Simulation summary

Ag replacing Co at the coincident-site interface formed by Si-terminated CoSi2(111) and Ta-terminated WC-type TaN(0001), Γ = 1/0.86 atoms/nm², 7:12 interface supercell, twisted by 10.9°, TaN lattice strained -2.2% and -2.2% by r2SCAN meta-GGA (remark: not checked against measurements; an idealized interface, with no sites tried inside the TaN; the conductor would break within itself first) → surface segregation energy of a substitutional solute from bulk CoSi2 onto the CoSi2 fracture surface (< 0 when bound) -1.49 eV